Calculated properties

- (100)-oriented AlHfNbO₆ surface (P4₂nm), thickness t = 4.7 Å: HSE06 theoretical minimum direct band gap 4.992 eV
- (11-20)-oriented HgAsP surface (R3m), thickness t = 8.7 Å: HSE06 theoretical minimum direct band gap 0.513 eV
- (11-20)-oriented LaCu₂InO₄ surface (P-3m1), thickness t = 9.0 Å: HSE12s+SOC theoretical minimum direct band gap 1.986 eV
- (110)-oriented MgSbSe₂Br surface (C2/m), thickness t = 11.3 Å: PBEsol theoretical minimum direct band gap 1.712 eV
- (010)-oriented cesium sulfide surface (Pnma), thickness t = 13.2 Å: HSE06 theoretical minimum direct band gap 2.250 eV
- YInO3 (Pnma): HSE06 theoretical minimum direct band gap 4.301 eV
- (010)-oriented CsRbIn₂O₂ surface (Cm), thickness t = 7.1 Å: HSE03+SOC (remark: doubtful: the cells may differ in a second way, such as a distortion that only some of them made, so their differences needn't come from the stated change) theoretical minimum direct band gap 1.440 eV
- InGaS2Se (Cm): r²SCAN theoretical minimum direct band gap 0.909 eV